Calculated properties

According to DFT (PBE), LuScTa2O8 (Cm) (-1% uniaxial strain along [100]) has an average electron effective mass of 0.99 m₀.